Cd3HgZnSe5 (Cm), neutral zinc vacancy defect, 40 atoms per supercell, pure elements as reference by DFT (r2SCAN) -> E_form 3.58 eV
B2 KCl, (110) surface plane, film thickness 8.1 Å by DFT (PBE) -> ionization potential (IP) 5.53 eV [measured: KCl (phase not stated): ionisation energy = 8.6 eV (valence band below vacuum level, electron absorption)]